VMnO3 (#148) was studied in PBEsol, where its net magnetization equals 0.80 μ_B/atom.
Ga2Cr5B3 (#166) was studied in PBE, where its net magnetization equals 0.07 μ_B/atom.
Within LDA, Bh PtCo (at 8 GPa) is found to have a net magnetization of 1.08 μ_B/atom. Measurements on PtCo (CuAu type, P4/mmm) at ambient pressure find a saturation moment per atom of 1 μB (0 K, ordered state).
Fe2Sr2OS2F2 (#139) was studied in vdW-DF-C09, where its net magnetization equals 0.80 μ_B/atom.
Within r2SCAN, CrAu2MgF7 (#74) is found to have a net magnetization of 0.27 μ_B/atom.
Mn2ScSb2 (#164) (-1.2% biaxial strain in the (0001) plane) was studied in PBEsol, where its net magnetization equals 0.00 μ_B/atom.
MnPdBO4 (#62) was studied in r2SCAN, where its net magnetization equals 0.57 μ_B/atom.
RuPBr (#187) was studied in rVV10, where its net magnetization equals 0.63 μ_B/atom.